{"formula": "gaseous MoF4", "case": "name: molybdenum tetrafluoride", "xc": "ωB97X-D3(BJ)", "zero-point energy [eV]": 0.208, "lowest harmonic wavenumber [cm-1]": 101, "highest harmonic wavenumber [cm-1]": 713}
{"formula": "gaseous CrCp2⁺", "case": "quartet, cation of: bis(cyclopentadienyl)chromium", "xc": "ωB97X-D3(BJ)", "zero-point energy [eV]": 4.669}
{"formula": "gaseous ZnH(hmds)", "case": "name: (bis(trimethylsilyl)amido)hydridozinc", "xc": "ωB97X-D3(BJ)", "zero-point energy [eV]": 6.438}
{"formula": "gaseous SnMe3I", "case": "name: iodotrimethyltin", "xc": "ωB97X-D3(BJ)", "zero-point energy [eV]": 2.980}